Calculated properties

Q: What does r2SCAN meta-GGA give for a (102)-oriented tetragonal FeNiAs surface (P4/nmm, tetragonal)?
A: The E$_{surf}$ is 0.94 J m⁻².

Task: estimate the r²SCAN+rVV10 result for a (010)-oriented monoclinic K$_3$BSe$_3$ surface (P2$_1$/m, monoclinic).
Answer: E$_{surf}$ 0.29 J m⁻²